Crystal & Symmetry & Method & Energy of formation [eV per atom] \\
\hline
Pt₃Pd₃GeSi₂ & P6̄2m & r²SCAN+SOC & -0.6 \\